First-principles data

Calculations on BiRh2Mg (P4/mmm, No. 123) with DFT (r2SCAN) yield a ρλ along the worst axis of 20.9 ×10⁻¹⁶ Ω m². With DFT (r2SCAN), we obtain for Au3Ge4 (C2/m, No. 12) a ρλ along the worst axis of 16.3 ×10⁻¹⁶ Ω m². With DFT (r2SCAN), we obtain for Cr5Mo4 (I4/mmm, No. 139) a ρλ along the worst axis of 21.2 ×10⁻¹⁶ Ω m². With DFT (r2SCAN), we obtain for ZrWMo14 (Cmmm) a ρλ along the worst axis of 9.06 ×10⁻¹⁶ Ω m². With DFT (r2SCAN), we obtain for Ga5Zn6Ag (Pmmm, No. 47) a ρλ along the worst axis of 14.6 ×10⁻¹⁶ Ω m². Calculations on SnZnIrCa (C2/m, No. 12) with DFT (r2SCAN) yield a ρλ along the worst axis of 33.1 ×10⁻¹⁶ Ω m². Calculations on Zr2PtBe2 (P4/mbm) with DFT (r2SCAN) yield a ρλ along the worst axis of 37.0 ×10⁻¹⁶ Ω m². Calculations on Ga3AuAg4Sr2 (P-4m2, No. 115) with DFT (r2SCAN) yield a ρλ along the worst axis of 25.1 ×10⁻¹⁶ Ω m². With DFT (r2SCAN), we obtain for Ag2In5 (I4/mmm) a ρλ along the worst axis of 12.0 ×10⁻¹⁶ Ω m². Calculations on Ta5Ti (P21/m, No. 11) with DFT (r2SCAN) yield a ρλ along the worst axis of 8.21 ×10⁻¹⁶ Ω m². Calculations on Ni5Co (C2/m, No. 12) with DFT (r2SCAN) yield a ρλ along the worst axis of 8.55 ×10⁻¹⁶ Ω m² and a transport spin polarization of 50 %. Calculations on GaCo2La6 (Immm, No. 71) with DFT (r2SCAN) yield a ρλ along the worst axis of 37.2 ×10⁻¹⁶ Ω m². With DFT (r2SCAN), we obtain for ZrHf2Sc4 (Immm, No. 71) a ρλ along the worst axis of 45.3 ×10⁻¹⁶ Ω m² and a transport spin polarization of 6 %. Calculations on Ag2Pd2Y3 (Cmmm, No. 65) with DFT (r2SCAN) yield a ρλ along the worst axis of 19.1 ×10⁻¹⁶ Ω m². Calculations on Pt4Co (I4/m, No. 87) with DFT (r2SCAN) yield a ρλ along the worst axis of 10.0 ×10⁻¹⁶ Ω m² and a transport spin polarization of -4 %. Calculations on Au6Pd5Hf (Immm, No. 71) with DFT (r2SCAN) yield a ρλ along the worst axis of 16.8 ×10⁻¹⁶ Ω m². With DFT (r2SCAN), we obtain for RuTmGe (Pnma, No. 62) a ρλ along the worst axis of 27.8 ×10⁻¹⁶ Ω m². Calculations on SrCaPd2Al4 (Amm2) with DFT (r2SCAN) yield a ρλ along the worst axis of 20.4 ×10⁻¹⁶ Ω m². With DFT (r2SCAN), we obtain for Au3Rh2Hf3 (P-62m, No. 189) a ρλ along the worst axis of 20.2 ×10⁻¹⁶ Ω m². Calculations on Al3Au2Y (P6/mmm, No. 191) with DFT (r2SCAN) yield a ρλ along the worst axis of 19.5 ×10⁻¹⁶ Ω m². With DFT (r2SCAN), we obtain for Al9Pt2Sr3 (Immm, No. 71) a ρλ along the worst axis of 38.1 ×10⁻¹⁶ Ω m². With DFT (r2SCAN), we obtain for Mg6Rh2Cu (P-3m1) a ρλ along the worst axis of 12.5 ×10⁻¹⁶ Ω m². With DFT (r2SCAN), we obtain for Mg2HfRh4Sn (P4/mmm) a ρλ along the worst axis of 25.4 ×10⁻¹⁶ Ω m². With DFT (r2SCAN), we obtain for Y3Mg3CuGaAl (P-6) a ρλ along the worst axis of 87.0 ×10⁻¹⁶ Ω m². With DFT (r2SCAN), we obtain for Fe8Ge2B3 (Pmmn) a ρλ along the worst axis of 26.8 ×10⁻¹⁶ Ω m² and a transport spin polarization of 58 %. With DFT (r2SCAN), we obtain for Ho2InGe2 (P4/mbm) a ρλ along the worst axis of 21.5 ×10⁻¹⁶ Ω m². Calculations on BiRh6Mg5 (Cmmm, No. 65) with DFT (r2SCAN) yield a ρλ along the worst axis of 14.2 ×10⁻¹⁶ Ω m². Calculations on CuNi3 (Imm2, No. 44) with DFT (r2SCAN) yield a ρλ along the worst axis of 10.3 ×10⁻¹⁶ Ω m² and a transport spin polarization of 55 %. With DFT (r2SCAN), we obtain for AuCuRhMg (Pmmm, No. 47) a ρλ along the worst axis of 10.6 ×10⁻¹⁶ Ω m². Calculations on Ir2Y7Te2 (Imm2, No. 44) with DFT (r2SCAN) yield a ρλ along the worst axis of 115 ×10⁻¹⁶ Ω m². With r²SCAN+rVV10, we obtain for AmAgBaS3 (C2/m, No. 12) a ρλ along the worst axis of 578 ×10⁻¹⁶ Ω m² and a transport spin polarization of 100 %. Calculations on Pd6TiMg5 (Cmmm, No. 65) with DFT (r2SCAN) yield a ρλ along the worst axis of 21.5 ×10⁻¹⁶ Ω m².